[RPBE] symmetric Σ21 (541) [-111] tilt boundary in FCC Al (remark: not checked against measurements; the work of separation may be too high): work of separation = 1.38 J/m²